Calculated properties

Task: estimate the DFT (LDA) result for V<sub>15</sub>Co (space group Cmmm).
Answer: near-Fermi-level density of states (DOS, window half-width ≈ 0.4 eV) 1.455 states/eV per atom

Task: estimate the DFT-HSE06 result for the (001) facet of Cu<sub>2</sub>HfSSe<sub>2</sub> (space group C2/m) (13.3 Å film).
Answer: E<sub>vac</sub> − E<sub>VBM</sub> 5.0 eV